compound  symmetry  system  functional  vibrational energy ħω of I in the fixed host (lowest of three modes) [meV]  vibrational energy ħω of I in the fixed host (middle of three modes) [meV]  vibrational energy ħω of I in the fixed host (highest of three modes) [meV]
TiSi2 (titanium disilicide)  Cmcm, #63  I(i) defect, energetically most favorable site, I dislodges Si and takes its place, 6 Ti and 9 Si around I, host Si moved off regular sites  r2SCAN meta-GGA  18  19  21
Ni  Fm-3m  interstitial I, ferromagnetic, another low site, I takes a site of Ni and pushes that atom out, I next to 12 Ni, host Ni displaced off the lattice sites, 0.36 Å from the nearest ideal Ni site  RPBE  16  17  25